Computed values

According to DFT-PBEsol, FeCoNi4 (space group C2/m) has a mean distance d$_{avg}$ of the 12 nearest atoms from the Co site of 2.454 angstrom.